transition-state theory on rev-vdW-DF2//r²SCAN+rVV10 gives the etch step (*O)3Si(OH) + HF(g) + H2O(g) → (*O)3SiF + H2O(g) + H2O(g) (HF replacing OH, with H2O as the proton's relay) on amorphous SiO2 surface bearing 1.4 free OH groups per square nanometer (at the Si that starts bonded to O at 1.62, O at 1.63, O at 1.65 and O at 1.66 Å, whose 1.62 Å bond breaks, 1.45 nm² cell) (remark: r2SCAN+rVV10 missed its lab check on barriers; one patch of a glass that a learned potential made; one site of one small amorphous model; the products lie above the transition state; the surface is metastable, as it has a lower form) a base-10 logarithm of the first-order rate constant in s⁻¹ for reaction of the adsorbed reactant at 25 °C of 0.6, a base-10 logarithm of the first-order rate constant in s⁻¹ for reaction of the adsorbed reactant at 250 °C of 5.1 and a base-10 logarithm of the first-order rate constant in s⁻¹ for reaction of the adsorbed reactant at 600 °C of 7.5.